crystal & case & method & remark & core-level Zn 2p binding-energy shift (relative to its element's mean in the defect-free film) [eV] \\
\hline
low-density a-InGaZnO4 (ρ = 5.24 g/cm³) & Zn atom (neighbours O at 1.89, 1.97, 1.97 and 2.05 Å; nearest metal Zn at 2.77 Å), defect-free, quenched sample 1 & LAK ΔSCF on r²SCAN geometries & not checked against measurements; a learned potential made the glass & 0.12 \\